In4PbBi3 in I4/mcm, (213) surface
functional: RPBE
remark: relaxed again to a volume 10% larger than its try's
RPBE-calculated hydrogen adsorption energy ΔE_H*: 0.66 eV
RPBE adsorption energy of OH: 0.12 eV
relative adsorption energy Ead(H) − Ead(OH) at the RPBE level: 0.54 eV

Mn2Ga2Si in P-3m1
functional: r²SCAN
density ρ: 6.37 g cm⁻³
energy above the convex hull of competing phases: 114 meV per atom
cohesive energy (E_coh): 3.50 eV atom⁻¹
DOS at EF: 0.41 per eV per atom

O8SnTi3 in Cmmm, No. 65
functional: the RPA on the rivals' mixture (on r2SCAN's orbitals)
E_RPA(compound) − E_RPA(competing phases): 24 meV per atom

Ga4O7Rb2 in P-31m, No. 162
functional: r2SCAN (on a learned potential's structures, which DFT didn't relax again where its forces were small, with any size correction from that potential's own relaxations)
remark: here with no correction for the supercell's size
interstitial Cu migration barrier along the lowest-energy path: 0.585 eV